DFT results

cubic CdF₂ (110) deposited on trigonal SiO₂ (101̄0) by r2SCAN+rVV10 -> minimum distance across the interface d_min 1.60 Å
R-3m PtCoO2(01-12) on Fd-3m Ge(110) by r2SCAN+rVV10 -> minimum distance across the interface d_min 1.94 Å, interface dipole 0.449 eV
P42/mnm Bi2MgO6(100) on I-42d SiO2(001) by r2SCAN+rVV10 -> minimum distance across the interface d_min 1.65 Å
cubic Laves phase YPt₂ (100) deposited on cubic BaO (100) by r2SCAN+rVV10 -> minimum distance across the interface d_min 2.19 Å, interface dipole 2.88 eV
fcc Au (111) deposited on CdSb-type ZnAs (010), coincidence cell 2 by r2SCAN+rVV10 -> minimum distance across the interface d_min 2.52 Å, interface dipole 0.627 eV
hexagonal La (0001) deposited on cubic CaF₂ (111), coincidence cell 2 by r2SCAN+rVV10 -> minimum distance across the interface d_min 2.52 Å, interface dipole 1.27 eV
rhombohedral Sb (0001) deposited on tetragonal CaMoO₄ (001) by r2SCAN+rVV10 -> minimum distance across the interface d_min 3.12 Å, interface dipole -0.185 eV
fcc Pd (100) deposited on rhombohedral Ca₂PI (101̄4) by r2SCAN+rVV10 -> minimum distance across the interface d_min 2.30 Å, interface dipole 2.24 eV